DFT results

compound	symmetry	system	theory	remark	isotropic component of the ⁹¹Zr hyperfine tensor [MHz]
monoclinic ZrO2	P21/c	Nb on Zr's site next to Sr on Zr's site, charge -2, spin 1/2, about C1 symmetry, nucleus: Zr with 7 O at 2.06 to 2.27 Å, 3.41 Å from the atom with the most spin	HSE	hardly checked against measurements for such a metal; the isotropic part is numerically unsure by about 3 MHz; the isotropic part lacks core polarization	-9.63